At the ωB97M-V/SMD//B3LYP-D4 with no outer waters level, [Ta(H2PO4)2(OH)3(H2O)] in aqueous solution (octahedral, singlet, ligand bound by 2 phosphoryl O, protonated at phosphoryl O ×4; ligand, in any protonation state: phosphate) shows a lowest Wiberg bond order from Ta to the ligand's phosphoryl O of 0.56, a highest Wiberg bond order from Ta to the ligand's phosphoryl O of 0.60, a lowest Ta–OH WBI of 0.95, a Ta–OH Wiberg bond order (highest value) of 1.02 and a WBI(Ta–OH₂) of 0.28.